Simulation summary

* Ga2AlP2As in I-4m2, no. 119: PET-OMAD-S (machine-learned potential) elastic constant C44 55.61 GPa, Poisson's ratio (Hill average) 0.263, Vickers hardness (empirical estimate) 6.351 GPa, longitudinal speed of sound in a polycrystal 5.728 km/s, transverse speed of sound in a polycrystal 3.248 km/s, elastic Debye temperature 389.4 K
* Ba3NbSn2O9 in P-3m1, no. 164: DFT-r2SCAN lowest optical phonon at the zone centre (negative if imaginary) -73.14 cm⁻¹